Simulation summary

Crystal	Symmetry	Functional	Result
Ba5In4Te4S7	No. 44	r2SCAN with spin–orbit coupling	valence-band spin-splitting energy 44 meV; valence-band spin-splitting constant 0.44 eV Å; CB spin splitting 0.00 meV; CB spin-splitting coefficient α 0.18 eV Å
DyRuB2	Pnma	DFT-r2SCAN	abs. cross section per particle volume (small sphere in water, 400–700 nm) 13 μm²/μm³; abs. cross section per particle volume (small sphere in water, 700–1350 nm) 4.5 μm²/μm³
ZrAu6Al	No. 12	DFT-r2SCAN	ω_p 4.01 eV; Fermi velocity v_F (rms) 6.60 ×10⁵ m/s; ρλ 21.3 ×10⁻¹⁶ Ω m²; ħω_p,min 3.20 eV; maximum plasma energy ħω_p 4.72 eV; product of resistivity and electron mean free path along the most favourable axis 15.5 ×10⁻¹⁶ Ω m²
Rb2NiRhF6	No. 139	r2SCAN+U	conduction-band effective mass 2.80 mₑ
Ru2Rh3Pt	No. 63	DFT-r2SCAN	abs. cross section per particle volume (small sphere in water, 400–700 nm) 6.6 μm²/μm³; abs. cross section per particle volume (small sphere in water, 700–1350 nm) 1.4 μm²/μm³
PbNpBO6	No. 5	r2SCAN with spin–orbit coupling	valence-band spin-splitting energy 66 meV; valence-band spin-splitting constant 0.27 eV Å; CB spin splitting 65 meV
anatase-type TaON	-	r2SCAN shifted to the HSE06 gap	RI at 589 nm (polarization ⊥ c) 2.63; refractive index along the c axis at 589 nm 2.60
Cu2InGeTe4	I-42m	r2SCAN+rVV10	Cu 3d PDOS at E_F (states/eV/Cu atom) 0.20; In 5s PDOS at E_F (states/eV/In atom) 0.045; In 5p PDOS at E_F (states/eV/In atom) 0.15; Ge 4s PDOS at E_F (states/eV/Ge atom) 0.63; Ge 4p PDOS at E_F (states/eV/Ge atom) 0.058; Te 5s PDOS at E_F (states/eV/Te atom) 0.023
ThVN3	No. 1	DFT-r2SCAN	calculated energy gap 1.24 eV
YbRe2	No. 194	DFT-r2SCAN	ρλ product along the least favorable axis 13.9 ×10⁻¹⁶ Ω m²
NaPbYO3	P21/m	r2SCAN+rVV10	average Bader volume of Na 9.2 Å³; average Bader volume of Pb 22.8 Å³; average Bader volume of Y 12.5 Å³; average Bader volume of O 16.5 Å³
MnFeIrGa	F-43m	DFT-r2SCAN	CIELAB lightness L* 76; a* 3; b* value -3; C* (CIELAB color) 4